{"compound": "amorphous In-Ga-Zn oxide (In:Ga:Zn = 1:4:1)", "system": "In atom (bonded to 6 O; 3.79 Å from the defect) at an O vacancy holding one H (charge +1; as H on metal; the missing O was bonded to 2 Ga; nearest metals Ga at 1.8 Å, Ga at 2.4 Å, Zn at 2.7 Å, Ga at 2.9 Å and Zn at 3.0 Å)", "method": "HSE06 on r2SCAN geometries", "remark": "such values missed their lab check, which had only other elements; a learned potential made the glass", "quadrupole coupling C_Q of ¹¹⁵In [MHz]": 104}
{"compound": "Al_Ga near the a-HfO2/a-InGaZnO4 interface", "system": "2.9 angstroms inside the InGaZnO4 (amorphous) from interface 1", "method": "TASK", "remark": "one site in one model; a metastable level in HSE06; the glass itself may hold the carrier; the same calculation in HSE06 missed its lab check", "transition level above valence band of amorphous InGaZnO4 (+1/0) [eV]": 0.30}
{"compound": "reaction MoH2Cp2* + O* → MoH2(cyclo[CCHCHCHCH])(Cp)* + OH* on Mo(111)", "method": "rev-vdW-DF2", "remark": "further bonds break past the saddle", "net Bader charge on the adsorbate in the transition state [e]": -2.90}
{"compound": "amorphous GaZnO_x (Ga/Zn = 1/5)", "system": "Zn atom (bonded to 4 O; 1.98 Å from the defect) at an O vacancy holding one H (charge +1; as H on metal; the missing O was bonded to 1 Ga and 3 Zn; nearest metals Zn at 1.9 Å, Ga at 2.0 Å, Zn at 2.0 Å, Zn at 2.4 Å and Zn at 3.1 Å)", "method": "DFT (r2SCAN)", "remark": "not checked against measurements; a learned potential made the glass; without the cell's charged background, about 0.2 eV higher per unit of positive charge; with the core hole its sign may differ", "initial-state Zn 1s binding-energy shift (relative to its element's mean in the defect-free film) [eV]": -0.26, "initial-state Zn 1s binding-energy shift (relative to the same atom without the defect) [eV]": -0.41}
{"compound": "C2H4 adsorbed on fluorinated bixbyite Y2O3(111) with 3.1 bridging F per nm²", "system": "molecular adsorption, coverage 0.52 nm⁻²", "method": "r2SCAN+rVV10", "deformation energy of the surface [eV]": 0.03, "deformation energy of the adsorbate [eV]": 0.00, "interaction energy of the deformed adsorbate and surface [eV]": -0.60, "nonlocal dispersion term of the adsorption energy [eV]": -0.19, "zero-point energy change on adsorption [eV]": 0.04, "highest harmonic wavenumber of the adsorbate [cm-1]": 3216}
{"compound": "*NH3 + *O → *NH2 + *OH on ZrAl3(110) (D0₂₃, Al-terminated)", "method": "rev-vdW-DF2", "remark": "the barrier may be too low, as DFT didn't follow the whole path", "N-H distance in the transition state (breaking bond) [Å]": 1.51, "H-O distance in the transition state (forming bond) [Å]": 1.14, "magnitude of the transition state's imaginary frequency (rigid slab) [cm-1]": 552, "net Bader charge on the adsorbate in the transition state [e]": -1.75, "zero-point correction to the forward barrier [eV]": -0.13}
{"compound": "H_i in a-In-Hf-O (In:Hf = 5:1)", "system": "averaged across samples, E_F at the CBM, relative to half the H2 energy", "method": "DD-PBE0", "remark": "a learned potential made the glass; not checked against measurements", "formation energy at the most stable site (charge +1) [eV]": -0.80, "formation energy at the most stable site (charge -1, counting only the hydride at -1) [eV]": 0.57}
{"compound": "clean β-Ga2O3(010) surface", "system": "surface Ga atom (bonded to 3 O, and to O of the adsorbate; 0.2 Å below the adsorbate-free surface's top heavy atom) beside intact adsorbed MoO2Cl2, 0.73 nm⁻² coverage", "method": "HSE06 ΔSCF on r2SCAN+rVV10 geometries", "remark": "its lab check passed, but had no case like this; the surface is metastable, as it has a lower form; its calibration, in a metal, may not carry over; at best metastable, as a reacted form is lower", "core-level Ga 2p3/2 binding energy (from the vacuum level of the adsorbate-free surface, calibrated to one measured line) [eV]": 1122.79}